WS2 (P63/mmc), +4.5% biaxial strain in the (0001) plane, other dimensions held
functional: PBE+D3(BJ)
mean distance to the nearest neighbour: 2.441 Å
shortest distance from W to its first shell of neighbours: 2.441 Å
longest distance from W to its first shell of neighbours: 2.441 Å

AlB2-type yttrium diboride, +1.5% axial strain along [1-100] at fixed cross-section
functional: GGA-PBEsol
mean distance to the nearest neighbour: 2.158 Å
shortest distance from B to its first shell of neighbours: 1.891 Å
longest distance from B to its first shell of neighbours: 1.927 Å

HgPSe3 (No. 12), under biaxial strain of +2% in the (001) plane, other dimensions fixed
functional: PBE+D3(BJ)
mean distance to the nearest neighbour: 2.332 Å
shortest distance from Se to its first shell of neighbours: 2.204 Å
longest distance from Se to its first shell of neighbours: 2.221 Å

AgMn (No. 221), lattice fixed to that of CdAg
functional: GGA-PBEsol
mean distance to the nearest neighbour: 2.864 Å
mean distance from the Mn site to its 8 nearest neighbours: 2.864 Å

PbSnSSe, nanosheet, biaxial in-plane strain ε = +1.5%
functional: LDA
mean distance to the nearest neighbour: 2.635 Å
height between the outermost atoms: 2.723 Å
shortest distance from Sn to its first shell of neighbours: 2.547 Å
longest distance from Sn to its first shell of neighbours: 2.547 Å

rock-salt calcium selenide, shear strain of +2.25% between the [001] and [110] directions
functional: GGA-PBEsol
mean distance to the nearest neighbour: 2.938 Å
shortest distance from Ca to its first shell of neighbours: 2.938 Å
longest distance from Ca to its first shell of neighbours: 2.938 Å

NiPt3Si4 (No. 11), shear strain of +3.6% between the [100] and [010] directions
functional: GGA-PBEsol
mean distance to the nearest neighbour: 2.360 Å
shortest distance from Ni to its first shell of neighbours: 2.284 Å
longest distance from Ni to its first shell of neighbours: 2.510 Å

rubidium hexachlorostannate (No. 225), lattice fixed to that of Rb2SnBr6
functional: r²SCAN
mean distance to the nearest neighbour: 2.760 Å
mean distance from the Cl site to its first shell of neighbours: 2.460 Å

PtSSe, sheet, +1.5% biaxial strain in its plane
functional: r²SCAN
mean distance to the nearest neighbour: 2.438 Å
height between the outermost atoms: 2.591 Å
shortest distance from Se to its first shell of neighbours: 2.507 Å
longest distance from Se to its first shell of neighbours: 2.520 Å

SnPb3S4 (No. 123), under biaxial strain of +2.4% in the (110) plane, other dimensions fixed
functional: GGA-PBEsol
remark: doubtful: the k-mesh, or the interpolation on it, may be too coarse
mean distance to the nearest neighbour: 2.930 Å
shortest distance from Pb to its first shell of neighbours: 2.930 Å
longest distance from Pb to its first shell of neighbours: 3.071 Å

Ni2Pt2SiGe3 (No. 6), under biaxial strain of +3% in the (001) plane, other dimensions fixed
functional: GGA-PBEsol
mean distance to the nearest neighbour: 2.400 Å
shortest distance from Ge to its first shell of neighbours: 2.353 Å
longest distance from Ge to its first shell of neighbours: 2.899 Å

L21 AlCo2Cr, under biaxial strain of +1.5% in the (111) plane, other dimensions fixed
functional: GGA-PBEsol
mean distance to the nearest neighbour: 2.439 Å
shortest distance from Co to its first shell of neighbours: 2.437 Å
longest distance from Co to its first shell of neighbours: 2.474 Å